According to HSE06, the H-decorated O vacancy close to the interface of HfO₂ on Ge(001) (depth 0.4 Å into a-HfO₂ above interface 1, the upper Ge(001) face) (remark: one site in one model; shallow levels aren't counted; the passivant doesn't stay bonded at the defect; includes a wider rearrangement of the stack) has a ground-state charge state in the p-type limit (E_F at the Ge VBM) of 3 e and a q(E_F = E_C), Ge of 1 e.